rutile SnO2 in P42/mnm, (N_O + Al_Sn) complex by HSE06 (remark: Al_Sn–N_O(+3) has rearranged away from the named sites) => metastable charge-state transition level (2+/3+) referenced to the VBM 2.11 eV, metastable charge-state transition level (2+/3+) under the CBM 0.74 eV
α-Al2O3, (Zn_Al + Ge_Al) complex by r2SCAN => metastable charge-state transition level (−/0) referenced to the VBM 5.71 eV, metastable charge-state transition level (2−/−) referenced to the VBM 4.98 eV, metastable charge-state transition level (3−/2−) referenced to the VBM 7.26 eV
beta-Ga2O3 in C2/m, (Si_Ga + N_O) complex by HSE06 => metastable charge-state transition level (3+/4+) referenced to the VBM 1.27 eV, metastable charge-state transition level (3+/4+) under the CBM 2.91 eV
beta-Si3N4, (P_Si + C_N) complex by HSE06 => metastable charge-state transition level (−/0) referenced to the VBM 5.41 eV, metastable charge-state transition level (−/0) under the CBM 0.37 eV, metastable charge-state transition level (2−/−) referenced to the VBM 4.21 eV, metastable charge-state transition level (2−/−) under the CBM 1.56 eV